Computed values

Q: What does LDA give for monoclinic In3Al2GaP6 (C2/m, #12)?
A: The DOS near EF (about ±0.4 eV) is 0.462 states/eV per atom.

Q: What does PBEsol give for orthorhombic TiNb3Pd8 (Immm, #71)?
A: The DOS near EF (about ±0.4 eV) is 0.605 states/eV per atom and the Γ-point frequency of the computational cell's topmost phonon branch is 232.0 cm-1.

Task: estimate the WC result for tetragonal Ti2FeCoAl8 (I4/mmm, #139) (with the lattice vectors of Mn2FeCoAl8).
Answer: DOS near EF (about ±0.4 eV) 0.488 states/eV per atom, spin polarization P close to the Fermi level 10.33 % and largest local magnetic moment (spin contribution) 0.647 μ_B

Q: What does r²SCAN+rVV10 give for tetragonal PdNi2ZnCd2 (I4mm, #107)?
A: The DOS near EF (about ±0.4 eV) is 0.385 states/eV per atom and the ΔE_mix vs. P4/mmm PdNi2Zn3 and P4/mmm PdNi2Cd3 is 31.82 meV atom⁻¹.

Task: estimate the r2SCAN result for rhombohedral HfAu3 (R-3m, #166).
Answer: DOS near EF (about ±0.4 eV) 0.893 states/eV per atom

Q: What does LDA give for NbSi5C6 (P3m1)?
A: The DOS near EF (about ±0.4 eV) is 0.227 states/eV per atom.

Task: estimate the SCAN result for orthorhombic ZrMoS4 (Pmmn, #59) (+3.6% uniaxial deformation along [100]).
Answer: DOS near EF (about ±0.4 eV) 0.561 states/eV per atom

Task: estimate the LDA result for orthorhombic TaWV2S8 (Pmm2, #25).
Answer: DOS near EF (about ±0.4 eV) 0.597 states/eV per atom, spin polarization P close to the Fermi level -0.52 % and largest local magnetic moment (spin contribution) 0.279 μ_B

Task: estimate the r2SCAN result for orthorhombic Pb3Si3Ge2 (Pmm2, #25).
Answer: DOS near EF (about ±0.4 eV) 0.195 states/eV per atom, Γ-point frequency of the computational cell's topmost phonon branch 352.5 cm-1 and ΔE_mix vs. Pmm2 Pb3Ge5 and Pmm2 Pb3Si5 18.84 meV atom⁻¹

Q: What does r²SCAN+SOC give for TaTi2Mo9 (Immm)?
A: The DOS near EF (about ±0.4 eV) is 0.674 states/eV per atom and the ΔE_mix vs. Fm-3m TaMo3 and Fm-3m TiMo3 is -3.319 meV atom⁻¹.

Q: What does r2SCAN give for hexagonal Ni3Sb (P6_3/mmc, #194)?
A: The DOS near EF (about ±0.4 eV) is 0.760 states/eV per atom and the Γ-point frequency of the computational cell's topmost phonon branch is 259.5 cm-1.

Q: What does LDA give for orthorhombic Sn2Si2Ge3C (Cmm2, #35)?
A: The DOS near EF (about ±0.4 eV) is 0.146 states/eV per atom and the Γ-point frequency of the computational cell's topmost phonon branch is 567.6 cm-1.